Computed values

When Sc6In2CN (space group P4/mmm, #123) (+0.75% [110]/[001] shear strain) is calculated with r2SCAN meta-GGA, the mean nearest-neighbour distance is 2.432 Å, the minimum distance from C to its nearest neighbors is 2.253 Å and the largest C–ligand distance in the first coordination shell is 2.265 Å.

We ran HSE06+D3 on Au2Bi2O2SSe (space group P4mm) (on the lattice of Ag2Bi2O2SSe) and found that its mean nearest-neighbour distance is 2.517 Å and its mean distance d_avg of the 8 nearest atoms from the Au site is 2.764 Å.

When YNi4B (space group P6/mmm) (+1% biaxial strain in the (0001) plane, other dimensions held) is calculated with r2SCAN meta-GGA, the mean nearest-neighbour distance is 2.245 Å, the minimum distance from B to its nearest neighbors is 2.028 Å and the largest B–ligand distance in the first coordination shell is 2.028 Å.

When TaVS2Se2 (space group R3m, #160) (at the lattice parameters of TaMoS2Se2) is calculated with rev-vdW-DF2, the mean nearest-neighbour distance is 2.460 Å and the mean distance d_avg of the 6 nearest atoms from the V site is 2.443 Å.